Formula; Symmetry; Functional; Magnetization M [μ_B/atom]
Rh2Si; Pnma; PBE; 0.00